First-principles data

Within PBEsol+D3(BJ), trigonal ordered GaP0.5As0.5 (space group P3m1, #156) is found to have a stiffness matrix element C33 of 175.1 GPa, a stiffness matrix element C44 of 36.92 GPa, a Poisson's ratio (Voigt–Reuss–Hill average) of 0.255, a Vickers hardness predicted by an empirical model of 7.022 GPa, a polycrystalline longitudinal elastic wave velocity v_l of 5.414 km/s and a transverse wave speed c_T in a polycrystalline solid of 3.106 km/s.
Within rev-vdW-DF2, hexagonal phosphorus trichloride (space group P63, #173) is found to have a stiffness matrix element C33 of 8.89 GPa, a stiffness matrix element C44 of 5.73 GPa and a Poisson's ratio (Voigt–Reuss–Hill average) of 0.278.
tetragonal ordered AlP0.5As0.5 (space group P-4m2, #115) was studied in PBEsol, where its stiffness matrix element C33 equals 117.3 GPa, its stiffness matrix element C44 equals 55.12 GPa, its Poisson's ratio (Voigt–Reuss–Hill average) equals 0.273, its Vickers hardness predicted by an empirical model equals 6.413 GPa, its polycrystalline longitudinal elastic wave velocity v_l equals 6.661 km/s and its transverse wave speed c_T in a polycrystalline solid equals 3.723 km/s.
HgMg2SeTe2 (space group I-4m2) (on the lattice of HgCd2SeTe2) was studied in WC, where its stiffness matrix element C33 equals 49.65 GPa, its stiffness matrix element C44 equals 16.15 GPa, its Poisson's ratio (Voigt–Reuss–Hill average) equals 0.368, its polycrystalline longitudinal elastic wave velocity v_l equals 3.358 km/s, its transverse wave speed c_T in a polycrystalline solid equals 1.533 km/s and its θ_D from elastic constants equals 162.6 K.
Within GFN1-xTB (tight binding), trigonal Ge3C (space group P3m1, #156) is found to have a stiffness matrix element C33 of 208.5 GPa and a stiffness matrix element C44 of 34.07 GPa.
Within PBE, ScAlN2 (space group P4/mmm) (at 6 GPa) is found to have a stiffness matrix element C33 of 421.9 GPa and a stiffness matrix element C44 of 202.5 GPa.
rhombohedral NbTaCuNaO6 (space group R3, #146) was studied in LDA, where its stiffness matrix element C33 equals 262.0 GPa, its stiffness matrix element C44 equals 57.87 GPa, its Poisson's ratio (Voigt–Reuss–Hill average) equals 0.363, its polycrystalline longitudinal elastic wave velocity v_l equals 6.349 km/s, its transverse wave speed c_T in a polycrystalline solid equals 2.942 km/s and its θ_D from elastic constants equals 444.2 K.
Within PBEsol, tetragonal HgCa3O4 (space group P4/mmm, #123) is found to have a stiffness matrix element C33 of 207.0 GPa, a stiffness matrix element C44 of 57.96 GPa, a Poisson's ratio (Voigt–Reuss–Hill average) of 0.280, a polycrystalline longitudinal elastic wave velocity v_l of 5.851 km/s, a transverse wave speed c_T in a polycrystalline solid of 3.234 km/s and a θ_D from elastic constants of 448.4 K.